crystal; system; method; remark; formation energy of the most stable site plus percolation barrier for migration, charge +1 [eV]
hydrogen interstitial defect in a-In-Si-O, In/Si = 5/1; sample #5 (155 atoms), Fermi level at the CBM, relative to ½H2; DD-PBE0; "a learned potential made the glass; the activation energy is too high, to judge by measurements on In-Ga-Zn oxides"; 0.48
interstitial H in amorphous In2O3 (in cells of 150 atoms); sample #3 (150 atoms), Fermi level at the CBM, relative to ½H2; r2SCAN; "a learned potential made the glass; the activation energy is too high, to judge by measurements on In-Ga-Zn oxides"; -0.54
interstitial H in amorphous In-Ga-Zn-O with an In:Ga:Zn atomic ratio of 2:1:1; sample #6 (171 atoms), Fermi level at the CBM, relative to ½H2; HSE06; "a learned potential made the glass; the activation energy is too high, to judge by measurements"; 0.08
hydrogen interstitial defect in a-In-Zn-O, In/Zn = 1/5; sample #6 (150 atoms), Fermi level at the CBM, relative to ½H2; HSE06; "a learned potential made the glass; the activation energy is too high, to judge by measurements"; -0.02
interstitial H in amorphous In-Si-Zn-O with an In:Si:Zn atomic ratio of 3:1:2; sample #2 (145 atoms), Fermi level at the CBM, relative to ½H2; DD-PBE0; "a learned potential made the glass; the activation energy is too high, to judge by measurements on In-Ga-Zn oxides"; 0.82
interstitial H in amorphous In-Ga-Zn-O with an In:Ga:Zn atomic ratio of 3:1:2; sample #5 (168 atoms), Fermi level at the CBM, relative to ½H2; r2SCAN; "a learned potential made the glass; the activation energy is too high, to judge by measurements"; -0.18
interstitial H in amorphous In-Sn-Zn oxide (In:Sn:Zn = 4:1:1); 150-atom sample no. 5, Fermi level at the conduction band minimum, against ½H2; DD-PBE0; "a learned potential made the glass; the activation energy is too high, to judge by measurements on In-Ga-Zn oxides"; 0.02
hydrogen interstitial defect in a-In-W-O, In/W = 5/1; mean over samples, Fermi level at the conduction band minimum, against ½H2; DD-PBE0; "a learned potential made the glass; the activation energy is too high, to judge by measurements on In-Ga-Zn oxides"; 0.82